formula  space group  system  functional  result
BeCd4Se2Te3  Cm  (010) surface, 8.6 Å slab  r²SCAN  average nearest-neighbour interatomic distance 2.534 Å; slab thickness d between the centres of the outermost atoms 7.545 Å; separation of the closest pair of atoms 2.138 Å
wurtzite HgTe  P63mc  (10-10) surface, 15.9 Å film  r²SCAN  average nearest-neighbour interatomic distance 2.807 Å; slab thickness d between the centres of the outermost atoms 13.87 Å; separation of the closest pair of atoms 2.732 Å
Sc2Pt3Si2  -  (010)-oriented slab, ~13 Å thick, outermost Sc replaced by Y  GGA-PBEsol  average nearest-neighbour interatomic distance 2.524 Å; vertical distance between the top and bottom atoms 11.67 Å; distance from a substituted site to the nearest host atom in the film 2.863 Å
HfMoN2  P-6m2  (11-20) surface, 4.5 Å slab  GGA-PBEsol  average nearest-neighbour interatomic distance 2.033 Å; slab thickness d between the centres of the outermost atoms 2.995 Å; separation of the closest pair of atoms 2.007 Å
Au2CuSn3  P-3m1  (10-10) surface, 11.1 Å slab  GGA-PBEsol  average nearest-neighbour interatomic distance 2.671 Å; slab thickness d between the centres of the outermost atoms 9.547 Å; separation of the closest pair of atoms 2.589 Å
indium monoantimonide-I  -  (110) surface, 6.9 Å slab  GGA-PBEsol  average nearest-neighbour interatomic distance 2.815 Å; slab thickness d between the centres of the outermost atoms 5.154 Å; separation of the closest pair of atoms 2.803 Å
chalcopyrite-type zinc tin diphosphide  -  (110) surface, 6.0 Å slab  GGA-PBEsol  average nearest-neighbour interatomic distance 2.379 Å; slab thickness d between the centres of the outermost atoms 4.419 Å; separation of the closest pair of atoms 2.321 Å
WMn2B4  Immm  (010) surface, 6.2 Å film  GGA-PBE  average nearest-neighbour interatomic distance 1.946 Å; slab thickness d between the centres of the outermost atoms 4.738 Å; separation of the closest pair of atoms 1.754 Å
rock salt titanium(III) nitride  -  (001) surface, 4.2 Å slab  GGA-PBE  average nearest-neighbour interatomic distance 2.058 Å; slab thickness d between the centres of the outermost atoms 2.199 Å; separation of the closest pair of atoms 2.058 Å
Hf4CN3  C2/m  (010) surface, 4.8 Å slab  r²SCAN  average nearest-neighbour interatomic distance 2.204 Å; slab thickness d between the centres of the outermost atoms 3.279 Å; separation of the closest pair of atoms 2.190 Å
IrPtGe2  Pmn21  (100) surface, 5.5 Å film  DFT-LDA  average nearest-neighbour interatomic distance 2.433 Å; slab thickness d between the centres of the outermost atoms 3.650 Å; separation of the closest pair of atoms 2.410 Å
In2GaN3  P3m1  (11-20) surface, 5.1 Å slab  GGA-PBEsol  average nearest-neighbour interatomic distance 1.980 Å; slab thickness d between the centres of the outermost atoms 3.690 Å; separation of the closest pair of atoms 1.848 Å
NiFe  C2/m  (100) surface, 12.3 Å slab  GGA-PBE  average nearest-neighbour interatomic distance 2.458 Å; slab thickness d between the centres of the outermost atoms 10.22 Å; separation of the closest pair of atoms 2.445 Å
CdIn2Se4  I-42m  (101) surface, 5.2 Å film  GGA-PBEsol  average nearest-neighbour interatomic distance 2.602 Å; slab thickness d between the centres of the outermost atoms 3.729 Å; separation of the closest pair of atoms 2.569 Å
CrCo3O8  R-3m  sheet, 2 layers  PBE+D3(BJ)  average nearest-neighbour interatomic distance 1.875 Å; vertical distance between the top and bottom atoms 6.441 Å; average spacing between neighboring layers 4.525 Å
MgSn2GeO4  -  free-standing 2D crystal  r²SCAN  average nearest-neighbour interatomic distance 2.054 Å; vertical distance between the top and bottom atoms 2.129 Å; cell parameter a 5.306 Å; average distance d_avg from Sn to the 4 nearest atoms 2.217 Å; average distance d_avg from Ge to the 4 nearest atoms 2.064 Å
BiSb3SeTe5  Cm  free-standing 2D crystal, 2-layer-thick film  PBE+D3(BJ)  average nearest-neighbour interatomic distance 2.970 Å; vertical distance between the top and bottom atoms 17.46 Å; average spacing between neighboring layers 9.976 Å
NiAl3  R-3m  (11-20) surface, 7.1 Å film  GGA-PBEsol  average nearest-neighbour interatomic distance 2.477 Å; slab thickness d between the centres of the outermost atoms 5.652 Å; separation of the closest pair of atoms 2.315 Å
GeGaSbTe4  R3m  free-standing 2D crystal, 2-layer-thick film  rVV10  average nearest-neighbour interatomic distance 2.916 Å; vertical distance between the top and bottom atoms 25.01 Å; average spacing between neighboring layers 13.90 Å
CuGa2SiN4  P-6m2  (11-20) surface, 4.8 Å film  GGA-PBEsol  average nearest-neighbour interatomic distance 1.837 Å; slab thickness d between the centres of the outermost atoms 3.850 Å; separation of the closest pair of atoms 1.709 Å
tetratantalum hafnium pentacarbide (HfTa4C5)  C2/m  (100) surface, 13.7 Å slab  GGA-PBEsol  average nearest-neighbour interatomic distance 2.135 Å; slab thickness d between the centres of the outermost atoms 12.52 Å; separation of the closest pair of atoms 2.004 Å
Ca2AgZn  Amm2  (010) surface, 4.0 Å film  GGA-PBEsol  average nearest-neighbour interatomic distance 2.819 Å; slab thickness d between the centres of the outermost atoms 2.425 Å; separation of the closest pair of atoms 2.599 Å
LaBiAl2O6  I-42m  (100) surface, 8.1 Å slab  GGA-PBE  average nearest-neighbour interatomic distance 1.979 Å; slab thickness d between the centres of the outermost atoms 7.410 Å; separation of the closest pair of atoms 1.831 Å
Zr2N2O  -  (001) film, about 8 Å thick (on the ordered crystal's own axes), with Se for the outermost O  GGA-PBEsol  average nearest-neighbour interatomic distance 2.129 Å; vertical distance between the top and bottom atoms 9.509 Å; distance from a substituted site to the nearest host atom in the film 2.543 Å